DFT results

compound	symmetry	system	method	remark	result
IrAl	Pm-3m	Mn on Ir's site	r²SCAN	-	Mn Bader charge -1.15 e; atomic magnetic moment of manganese 0 μB; relaxation volume ΔV_rel -3.9 Å³; minimum Mn-Al distance 2.51 Å; minimum Mn-Ir distance 3.01 Å
amorphous Ga-Zn oxide (Ga:Zn = 1:1)	-	Ga atom (with a share of the trapped electrons; neighbours O at 1.87, 1.89 and 2.07 Å; nearest metal Ga at 2.54 Å; 4.54 Å from the defect) at interstitial H (charge -1; as a hydroxyl; nearest metals Ga at 2.4 Å, Ga at 2.6 Å, Zn at 2.7 Å, Ga at 2.8 Å and Ga at 2.8 Å)	HSE06 ΔSCF on r²SCAN geometries	not checked against measurements; a learned potential made the glass; metals trap two of the electrons; without the cell's charged background, about 0.2 eV higher per unit of positive charge	ΔBE(Ga 2p) relative to the Ga mean in the defect-free film -0.32 eV
zinc-blende GaAs	F-43m	Si on Ga's site next to a vacancy of Ga, in its lowest form at each charge	HSE	the spin is unsure	defect level E(0/-1) − Ev, hydrostatic strain with ΔV/V₀ = -1.5% 0.285 eV; defect level E(0/-1) − Ev, hydrostatic strain with ΔV/V₀ = +1.5% 0.310 eV; (0/-1) transition level above the valence band maximum under +2% biaxial (001) in-plane strain, for the lowest-energy orientation 0.216 eV; (0/-1) charge transition level above the VBM at -1% strain under uniaxial stress along [110], most favorable defect orientation 0.225 eV; (0/-1) charge transition level above the VBM at +1% strain under uniaxial stress along [110], most favorable defect orientation 0.283 eV
Hf₀.₂₅Zr₀.₇₅O₂:Ba (Pca2₁, 3.12% cation-site substitution, 1.56% of O sites vacant for charge balance)	-	stress-free, one quasi-random Zr24Hf7BaO63 cell, uniform polarization reversal with the polar and spacer layers swapping roles	LDA	the same calculation in r2SCAN+rVV10 missed its lab check; real films switch at far lower fields	homogeneous-switching coercive field from the path's steepest slope, forward 10.4 MV/cm; Ec (intrinsic, max. path slope, backward) 8.6 MV/cm
m-ZrO₂	-	complex of chlorine substituting for oxygen and niobium substituting for zirconium, charge 0, spin 1, on the O site with 3 Zr at a mean 2.09 Å, about C1 symmetry, nucleus: O with 3 Zr at 2.15 to 2.24 Å and 1 Nb at 2.24 Å, 2.24 Å from the atom with the most spin	HSE	-	¹⁷O Fermi contact term 1.18 MHz; ¹⁷O dipolar hyperfine coupling T (A∥ = a_iso + 2T) 1.18 MHz; ¹⁷O quadrupolar coupling constant CQ -1.36 MHz; EFG asymmetry parameter η 0.55; Voronoi atomic spin population ρ 0.046 electrons; p-projected spin magnetization within the atom's PAW sphere 0.005 electrons
Si(110) slab with H atoms on the remaining surface sites	-	band of the bend of GeH bonded to Ge and two Si (2 modes per cell) at the reacting site after the step SiH2Cl2(g) → SiHCl2* + H* (at two bonded surface atoms (bare Ge and bare Ge)), 1.3 nm² cell	rev-vdW-DF2	not checked against measurements; the product may have lower forms	integrated IR absorption intensity per cell, polarised along the surface normal 0.9 km/mol
isolated Sb adatom at a close-packed step edge of Ni(100)	-	-	RPBE	the same calculation in r2SCAN+rVV10 missed its lab check on barriers	terrace hopping barrier, upper terrace 0.745 eV; Ed for hopping along the lower side of the step edge 0.360 eV; descent saddle-point energy for the hop mechanism, relative to the upper-edge adsorption site 1.064 eV; excess energy of the hop-down transition state over the terrace-hop transition state 0.380 eV; step-descent barrier by exchange, from the upper step edge 0.889 eV; ES barrier for descent by exchange, E_saddle(step) − E_saddle(terrace) 0.205 eV
V-for-Si substitution in the near-interface region of SiO₂ on polar-oriented 4H-SiC	-	1.3 Å into the 4H-SiC from interface 2, the C face, (000-1), of 4H-SiC against SiO2, at a site bonded to 4 C	HSE	one site in one model; one charge is only metastable; includes a wider rearrangement of the stack; not converged with the cell's size; includes rebonding	vertical charge transition level (charge -2 to -1) above the valence-band maximum of 4H-SiC 1.57 eV; lattice relaxation energy following the vertical -2 → -1 transition 1.89 eV; ΔQ (-1/-2) 12.2 amu^½ Å
V_O defect in amorphous In-Ga oxide, In/Ga = 1/5	-	mean over 16 sites with 3 Ga around the O site	HSE	a learned potential made the glass; not checked against measurements; the RPA puts such levels lower in energy	CTL (+2/0) depth from the CBM, including any downhill hop at each charge -0.08 eV; trap depth of ε(+2/0) below the CBM, no hop between the two charge states 0.23 eV
vapor-phase protonolysis of Sb(N(CH₃)₂)3 with N₂H₄, yielding Sb(N(CH₃)₂)2(NH₂NH) + HN(CH₃)₂	-	-	ωB97X-D3(BJ)	-	length of the first reactant's antimony–nitrogen bond undergoing reaction 2.01 Å; Mayer bond order of the reacting Sb-N bond in the first reactant 0.89; Sb Hirshfeld charge (first reactant) 0.45 e; bond distance d(H–N) (reactant 2, reacting bond) 1.02 Å; Mayer bond index for the H-N bond that reacts in the second reactant 0.99
extra iridium atom in organosilicate glass (SiCOH) in which every Si bears one methyl group	-	charge -1, mean over cells' lowest sites	r²SCAN	this method missed its lab check; the glass is a bond-switching model	nearest-neighbor distance of Ir 1.54 Å
amorphous multicomponent oxide with In, Ga and Zn cations in a mole ratio of 1:2:1	-	O atom (neighbours Ga at 1.80 Å (which has 5 O), In at 2.13 Å (5 O), In at 2.25 Å (4 O); 3.41 Å from the defect) at an O vacancy with one H 3.9 Å away (charge -1; as H on metal; the missing O was bonded to 2 Ga and 1 Zn; the metals nearest to the vacant site are Ga at 1.3 Å, Ga at 2.1 Å, In at 2.1 Å, Ga at 3.3 Å and Ga at 3.4 Å)	HSE06 on r²SCAN geometries	such values missed their lab check; a learned potential made the glass; metals trap two of the electrons, and in HSE06 such forms are almost never as stable as charge +1	oxygen-17 quadrupolar coupling C_Q 3.80 MHz; EFG asymmetry parameter η 0.65
the aqueous cleavage of the Ge-O bond of Ge(SiH3)3-OH (a cluster model of SiGe) by H3PO4	-	3 further explicit waters, etchant at 1 mol/L, an alternative to the lowest path found, associative path	LC-ωPBE-D3(BJ)/SMD//B3LYP-D4	this method missed its lab check; rough, as a constrained structure stands in for a saddle	ΔG‡ at 25 °C (maximum rise in G from the reactants or any prior minimum) 46.2 kJ/mol
coherent, periodic (110) multilayer of perovskite-phase SrZrO₃ and BaZrO₃	-	1 and 1 cation planes in turn, stress-free, space group P42/nmc, pseudocubic axes a ≤ b	GGA-PBEsol	not checked against measurements; its symmetry isn't settled	lattice parameter a 4.135 Å; lattice parameter b 4.135 Å; c-axis lattice constant 4.138 Å; Vf.u. 70.77 Å³; ⟨B–X–B⟩ angle (B = octahedral cation, X = bridging anion) 161.4 degrees
isolated slab with 6 metal-atom layers built from bulk ferroelectric Pca21 Hf₀.₅Zr₀.₅O₂ in the (001) orientation	-	polar axis c, Hf and Zr in alternate planes, 1×2 cell, with 2 × (OH⁻ added on the positive face and H⁺ added on the negative face), doped with 1 Y for Hf and 1 interstitial H per 53 Å² cell, dopants in the outermost cation layer at the polarization's negative face	PBEsol on r²SCAN+rVV10 geometries	not checked against measurements; sensitive to the arrangement of H	doping-induced change in the vacuum level difference (positive polar surface minus negative polar surface) 0.23 eV
ordered Hf₀.₅Zr₀.₅O₂	P2₁, monoclinic	potassium substituting for zirconium, an ordered alloy, with the pure elements as reservoirs	rev-vdW-DF2 with HSE06 band edges	not checked against measurements	energy of defect formation with the Fermi level at the gap centre 7.61 eV; equilibrium charge state for a mid-gap Fermi level -3 e
h-BN	P6₃/mmc, hexagonal	complex of a boron-on-nitrogen antisite defect and a boron-on-nitrogen antisite defect, at the measured lattice, charge -1, spin 1/2, about Cs symmetry, nucleus: B with 3 N at 1.45 to 1.47 Å, 3.1 Å from the atom with the most spin, mean of 2 alike	r²SCAN on HSE06 geometries	-	¹¹B quadrupolar coupling constant CQ 3.65 MHz; Voronoi atomic spin population ρ 0.013 electrons
Ge-Ge bond oxidation of GeH(GeH₃)₂-GeH₃ (germanium cluster model) by H₂O₂ with HCl in aqueous solution	-	3 further explicit waters, etchant at 1 mol/L, its parts already together, one-step oxidation	PBE0-D3(BJ)/SMD//B3LYP-D4	this method missed its lab check; ωB97M-V's barriers for Ge and SiGe are far above those from measured etch rates	ΔG‡ at 25 °C (maximum rise in G from the reactants or any prior minimum) 131.9 kJ/mol; lg(k/s⁻¹) per bond from Eyring theory at 25 °C and c(preassociated etchant) = 1 mol/L -10.3
Os₂Al₃	I4/mmm, tetragonal	freestanding 1.1 nm thick membrane with (110) surface orientation, made, 5 atomic layers, 300 K, current along [1-1-1]	RPBE on rescaled r²SCAN geometries	not checked against measurements	width-normalised ballistic conductance for a chemical potential shift of -0.2 eV 6.27 G₀/nm; width-normalised ballistic conductance for a chemical potential shift of -0.1 eV 7.05 G₀/nm; width-normalised ballistic conductance for a chemical potential shift of +0.1 eV 5.74 G₀/nm; width-normalised ballistic conductance for a chemical potential shift of +0.2 eV 4.94 G₀/nm
H interstitial in amorphous In-W-Zn-O (In:W:Zn = 3:1:2)	-	mean over O sites bonded to 2 Zn	r²SCAN	a learned potential made the glass; not checked against measurements	site energy relative to the O-site mean in charge state +1 0.20 eV
WSi₂	I4/mmm, tetragonal	freestanding 1.14 nm thick membrane with (110) surface orientation, made, 5 atomic layers, with 5.6 N atoms/nm² adsorbed in an ordered layer on the top face, 300 K, current along [1-1-1]	r²SCAN	not checked against measurements	width-normalised ballistic conductance for a chemical potential shift of -0.2 eV 6.91 G₀/nm; width-normalised ballistic conductance for a chemical potential shift of -0.1 eV 6.07 G₀/nm; width-normalised ballistic conductance for a chemical potential shift of +0.1 eV 5.75 G₀/nm; width-normalised ballistic conductance for a chemical potential shift of +0.2 eV 5.01 G₀/nm
amorphous ternary oxide containing indium and zinc in a mole ratio of 2 to 1	-	O atom (bonded to 3 In; 2.98 Å from the defect) at interstitial H (charge -1; as H on metal; nearest metals Zn at 1.7 Å, In at 2.0 Å, Zn at 2.5 Å, In at 3.1 Å and In at 3.3 Å)	r²SCAN	not checked against measurements; a learned potential made the glass; usually not the lowest form at this charge; includes a lasting rearrangement of the glass; without the cell's charged background, about 0.2 eV higher per unit of positive charge; with the core hole its sign may differ	initial-state O 1s binding energy relative to the average for oxygen in the defect-free film -0.14 eV; defect-induced initial-state shift in the O 1s binding energy of the same atom -0.09 eV
restructured form of amorphous InGaZnO₄ with OH	-	recoil ejection of In from the surface, kick along the outward normal to the In atom, which has 6 In-O bonds to the surface and lies 2.19 Å below the highest atom, 1.16 nm² cell at 0 K	r²SCAN molecular dynamics	not checked against measurements; may be off, as the trajectory didn't conserve energy well; a learned potential made the glass	kinetic energy left in the outward centre-of-mass motion of In(OH)₃ once free of the surface, estimated for a recoil of 10.3 eV 0.18 eV
rutile GeO2	P42/mnm	Ir on Ge's site, charge +1, spin 1, about D2h symmetry, nucleus: O with 2 Ge at 1.89 to 1.95 Å and 1 Ir at 1.93 Å, 1.93 Å from the atom with the most spin, mean of 4 alike	r²SCAN on HSE06 geometries	in a test radical the isotropic part was over 25% off the all-electron value	¹⁷O Fermi contact term -9.66 MHz; ¹⁷O dipolar hyperfine coupling T (A∥ = a_iso + 2T) -11.8 MHz
3C-SiC	F-43m, cubic	complex of aluminum substituting for silicon and boron substituting for silicon, 3C polytype, charge -1, spin 1/2, about Cs symmetry, nucleus: Al with 4 C at 1.96 to 2.12 Å, part of the defect, 2.12 Å from the atom with the most spin	PBEsol on HSE06 geometries	the isotropic part lacks core polarization	²⁷Al isotropic hyperfine coupling constant -1.30 MHz; axial part b of the aluminum-27 hyperfine interaction (A∥ = A_iso + 2b) 11.0 MHz
anatase TiO2	I41/amd	N on O's site, net spin 1 μB at charge +2 and 0 μB at charge +1, in a metastable form at charge +1	r²SCAN	one charge is never the lowest (negative U); it has rearranged away from the named sites; a lower electronic state was found; one vibration describes it poorly; the host also self-traps holes; such barriers missed their lab check, and real ones can be far lower	height of the crossing point above the initial-state minimum in the configuration coordinate diagram, hole capture at q = +1 0.25 eV; Eb (Marcus), hole capture, q = +1 0.19 eV
HCOOH(a) → COOH(a) + H(a) on the Ru(0001) surface with a preadsorbed oxygen density of 9.8 atoms/nm²	-	1.02 nm² cell	r²SCAN+rVV10//rev-vdW-DF2	not checked against measurements	energy of reaction with all species adsorbed separately 0.17 eV
Si₃H₈* → SiH₃SiHSiH₃* + H* elementary reaction on Si-terminated IrSi ((011) facet, axes b < a < c) with an F precoverage of 5.1 per nm²	-	1.57 nm² cell	r²SCAN+rVV10//rev-vdW-DF2	the same calculation in rev-vdW-DF2 missed its lab check on clean surfaces' barriers; an adsorbed state may be short-lived; it may split as it lands; the saddle is mainly another motion than the bond's breaking	forward activation barrier from the adsorbed reactant 0.01 eV
amorphous multicomponent oxide with In, Ga and Zn cations in a mole ratio of 1:1:2	-	Zn atom (bonded to 4 O; to 5 O without the defect; 2.90 Å from the defect) at interstitial H (charge -1; as H on metal; nearest metals Zn at 1.6 Å, Ga at 1.8 Å, Zn at 2.9 Å, Ga at 3.0 Å and Ga at 3.3 Å)	r²SCAN	not checked against measurements; a learned potential made the glass; usually not the lowest form at this charge; includes a lasting rearrangement of the glass; without the cell's charged background, about 0.2 eV higher per unit of positive charge; with the core hole its sign may differ	initial-state Zn 1s binding energy relative to the average for zinc in the defect-free film -0.42 eV; defect-induced initial-state shift in the Zn 1s binding energy of the same atom -0.12 eV
AlN(10-10) fully covered with Al–NH₂ and N–H groups (one adsorbate per top-layer Al or N)	-	band of the N-H stretch of weakly hydrogen-bonded NH bonded to three Al (one mode per cell) at the reacting site before the step N-H* + N-Hf(NH2)3* → (N)2Hf(NH2)2* + NH3 (earlier: HfCl4 binds at N-H and loses Cl as HCl, then NH3 replaces the grafted group's Cl with NH2, releasing HCl (three times)), 0.9 nm² cell	rev-vdW-DF2	-	mean length of the bonds involved in the stretch 1.035 Å
an extra Mo atom in amorphous Y2O3	-	charge 0, mean over cells' lowest sites	r²SCAN	not checked against measurements; a learned potential made the glass; charge or spin leaves the guest in some cells; the glass settled further in some cells	solution energy with bulk molybdenum as the reference state 3.53 eV; E_sol vs. isolated Mo atom -2.09 eV
excess Sb atom in non-crystalline MoN	-	relaxed from the largest voids, mean over sites	r²SCAN	a learned potential made the glass	Bader charge of Sb at the transition state of the easiest hop 0.09 e; Bader atomic volume of Sb at the saddle point of the lowest-barrier jump 22.9 Å³; on-site magnetic moment of antimony at the saddle point of the lowest-activation-energy hop 0 μB; dNN(Sb) at the saddle point of the lowest-barrier hop 2.28 Å